{"formula": "LaY4Ag5", "sg": "P4/mmm", "xc": "r²SCAN", "unscreened plasma energy of free electrons [eV]": 4.55, "least unscreened plasma energy over polarisations [eV]": 3.63, "lowest plasmon [eV]": 11.30, "plasmonic quality −ε1/ε2 at 633 nm": 0.58, "sunlight absorbed by an opaque piece [%]": 39, "daylight through a 10 nm film [%]": 50}
{"formula": "Zn3In2Ga4", "sg": "Fmmm", "xc": "r²SCAN", "formation energy [eV per atom]": 0.12}